{"compound": "SnIn2S2Te2", "space_group": "R3m, #160", "method": "HSE", "average DOS within approximately ±0.2 eV of the Fermi level [states/eV per atom]": 0.224}
{"compound": "NiPdZn2As2", "space_group": "P-4m2, #115", "system": "[100] axis strained uniaxially by -1.5%", "method": "GGA-PBEsol", "average DOS within approximately ±0.2 eV of the Fermi level [states/eV per atom]": 0.344, "ΔE vs. the undeformed cell [meV per atom]": 0.335, "uniaxial tensile stress (negative in compression) [GPa]": -0.785}
{"compound": "MgRh2NiC", "space_group": "P4/mmm, #123", "system": "(110) in-plane biaxial strain of -0.8%", "method": "WC", "average DOS within approximately ±0.2 eV of the Fermi level [states/eV per atom]": 0.279, "ΔE vs. the undeformed cell [meV per atom]": 1.813, "avg. in-plane stress (+ = tension) [GPa]": -2.873}
{"compound": "CuAu2AsS4", "space_group": "I-42m, #121", "method": "GGA-PBEsol", "average DOS within approximately ±0.2 eV of the Fermi level [states/eV per atom]": 0.401}
{"compound": "Ga3AlBi3As", "space_group": "Pm, #6", "method": "GGA-PBEsol", "average DOS within approximately ±0.2 eV of the Fermi level [states/eV per atom]": 0.089}
{"compound": "L12 Mg3In", "space_group": "Pm-3m", "method": "GGA-PBEsol", "average DOS within approximately ±0.2 eV of the Fermi level [states/eV per atom]": 0.400, "Fermi velocity averaged over the Fermi surface [10⁵ m/s]": 10.60, "direction-averaged Drude plasma frequency [eV]": 7.953, "directionally averaged resistivity–mean free path product [10⁻¹⁶ Ω m²]": 9.170}
{"compound": "ScZrTi2As2", "space_group": "I4mm", "method": "GGA-PBEsol", "average DOS within approximately ±0.2 eV of the Fermi level [states/eV per atom]": 0.746, "Hill-averaged shear modulus GH [GPa]": 76.39, "E_VRH [GPa]": 191.9, "elastic constant C11 [GPa]": 194.0, "elastic constant C12 [GPa]": 114.9, "elastic constant C13 [GPa]": 75.12}
{"compound": "CsCl-type RuAl", "method": "GGA-PBEsol", "average DOS within approximately ±0.2 eV of the Fermi level [states/eV per atom]": 0.779, "Fermi velocity averaged over the Fermi surface [10⁵ m/s]": 5.674}
{"compound": "In5N3P2", "space_group": "R-3m, #166", "method": "HISS", "average DOS within approximately ±0.2 eV of the Fermi level [states/eV per atom]": 0.154}
{"compound": "TiTaNi2Al4", "space_group": "Pmm2, #25", "system": "[001] axis strained uniaxially by -2%", "method": "HSE", "average DOS within approximately ±0.2 eV of the Fermi level [states/eV per atom]": 0.372, "ΔE vs. the undeformed cell [meV per atom]": 3.736, "uniaxial tensile stress (negative in compression) [GPa]": -4.286}
{"compound": "ordered Zr0.5Ti0.5Se2", "space_group": "P2/m, #10", "system": "[010] axis strained uniaxially by -1%", "method": "r²SCAN+D3(BJ)", "average DOS within approximately ±0.2 eV of the Fermi level [states/eV per atom]": 0.093, "ΔE vs. the undeformed cell [meV per atom]": 0.868, "uniaxial tensile stress (negative in compression) [GPa]": -1.119}
{"compound": "AuCd5", "space_group": "P-62m, #189", "method": "MS0", "average DOS within approximately ±0.2 eV of the Fermi level [states/eV per atom]": 0.191}
{"compound": "Ta2NbGe2", "space_group": "P4/mbm, #127", "method": "LDA", "average DOS within approximately ±0.2 eV of the Fermi level [states/eV per atom]": 0.562}
{"compound": "LaZn2Sb", "space_group": "P4/mmm", "method": "r²SCAN", "average DOS within approximately ±0.2 eV of the Fermi level [states/eV per atom]": 0.428, "Fermi velocity averaged over the Fermi surface [10⁵ m/s]": 6.220}
{"compound": "LaFe2C2", "space_group": "I4/mmm, #139", "system": "(001) in-plane biaxial strain of +4.5%", "method": "LDA", "average DOS within approximately ±0.2 eV of the Fermi level [states/eV per atom]": 0.536, "ΔE vs. the undeformed cell [meV per atom]": 51.06, "avg. in-plane stress (+ = tension) [GPa]": 16.02}
{"compound": "ordered W1.5Mo0.5Rh", "space_group": "Fmm2, #42", "method": "HSE", "average DOS within approximately ±0.2 eV of the Fermi level [states/eV per atom]": 0.680}
{"compound": "IrRh3", "space_group": "P4/mmm, #123", "method": "GGA-PBEsol", "average DOS within approximately ±0.2 eV of the Fermi level [states/eV per atom]": 1.150, "Fermi velocity averaged over the Fermi surface [10⁵ m/s]": 5.006, "direction-averaged Drude plasma frequency [eV]": 9.048, "in-plane Drude plasma frequency [eV]": 9.186, "intraband plasma energy for polarisation parallel to the c axis [eV]": 8.764, "directionally averaged resistivity–mean free path product [10⁻¹⁶ Ω m²]": 3.964}
{"compound": "Si5C3", "space_group": "R3m, #160", "system": "[0001] axis strained uniaxially by -1%", "method": "r²SCAN", "average DOS within approximately ±0.2 eV of the Fermi level [states/eV per atom]": 0.146, "ΔE vs. the undeformed cell [meV per atom]": 1.758, "uniaxial tensile stress (negative in compression) [GPa]": -3.973}
{"compound": "C54 TiGe2", "space_group": "Fddd, #70", "system": "(001) in-plane biaxial strain of +0.5%", "method": "r²SCAN", "average DOS within approximately ±0.2 eV of the Fermi level [states/eV per atom]": 0.333, "ΔE vs. the undeformed cell [meV per atom]": 0.517, "avg. in-plane stress (+ = tension) [GPa]": 1.138}
{"compound": "ordered Sr0.5Ca0.5Rh2Sn2", "space_group": "Cmmm, #65", "system": "[001] axis strained uniaxially by +3%", "method": "GGA-PBEsol", "average DOS within approximately ±0.2 eV of the Fermi level [states/eV per atom]": 0.476, "ΔE vs. the undeformed cell [meV per atom]": 7.022, "uniaxial tensile stress (negative in compression) [GPa]": 2.863}
{"compound": "WSi", "space_group": "P213, #198", "method": "LDA", "average DOS within approximately ±0.2 eV of the Fermi level [states/eV per atom]": 0.568}
{"compound": "TaTi2MoCo2", "space_group": "Fmm2, #42", "method": "HSE", "average DOS within approximately ±0.2 eV of the Fermi level [states/eV per atom]": 0.715}
{"compound": "Ag2Zn", "space_group": "I4/mmm, #139", "system": "(100)-plane biaxial strain: +2.4%, cell clamped out of plane", "method": "optB88-vdW", "average DOS within approximately ±0.2 eV of the Fermi level [states/eV per atom]": 0.291, "Fermi velocity averaged over the Fermi surface [10⁵ m/s]": 11.58, "ΔE vs. the undeformed cell [meV per atom]": 10.49, "avg. in-plane stress (+ = tension) [GPa]": 3.681}
{"compound": "Ta2V2CN", "space_group": "P3m1, #156", "method": "HSE", "average DOS within approximately ±0.2 eV of the Fermi level [states/eV per atom]": 0.325}
{"compound": "BaAl", "space_group": "Imma", "method": "GGA-PBEsol", "average DOS within approximately ±0.2 eV of the Fermi level [states/eV per atom]": 0.681, "Fermi velocity averaged over the Fermi surface [10⁵ m/s]": 4.640, "direction-averaged Drude plasma frequency [eV]": 3.770, "directionally averaged resistivity–mean free path product [10⁻¹⁶ Ω m²]": 20.40}
{"compound": "FeCu2Ga4", "space_group": "I4/mmm, #139", "method": "PBEsol+SOC", "average DOS within approximately ±0.2 eV of the Fermi level [states/eV per atom]": 0.463}
{"compound": "Ta6Cd3Ag", "space_group": "Amm2, #38", "method": "LDA", "average DOS within approximately ±0.2 eV of the Fermi level [states/eV per atom]": 0.513}
{"compound": "TaWSe3Te", "space_group": "P3m1, #156", "system": "(0001) in-plane biaxial strain of -1.5%", "method": "rVV10", "average DOS within approximately ±0.2 eV of the Fermi level [states/eV per atom]": 0.671, "ΔE vs. the undeformed cell [meV per atom]": 6.223, "avg. in-plane stress (+ = tension) [GPa]": -2.589}
{"compound": "Li2Cu", "space_group": "I4/mmm, #139", "system": "at the lattice parameters of Ag2Cu", "method": "HSE12s", "average DOS within approximately ±0.2 eV of the Fermi level [states/eV per atom]": 0.356, "Fermi velocity averaged over the Fermi surface [10⁵ m/s]": 7.674}
{"compound": "ZrSn2Se6", "space_group": "C2/m, #12", "method": "rVV10", "average DOS within approximately ±0.2 eV of the Fermi level [states/eV per atom]": 0.212}
{"compound": "ordered Sn0.5Si0.5C3", "space_group": "P3m1, #156", "method": "rSCAN", "average DOS within approximately ±0.2 eV of the Fermi level [states/eV per atom]": 0.164}
{"compound": "Ti2AgIn", "space_group": "P4/mmm, #123", "method": "GGA-PBEsol", "average DOS within approximately ±0.2 eV of the Fermi level [states/eV per atom]": 1.282, "Fermi velocity averaged over the Fermi surface [10⁵ m/s]": 2.777, "degree of spin polarisation around EF [%]": -6.41, "maximum site-projected spin moment [μ_B]": 0.270}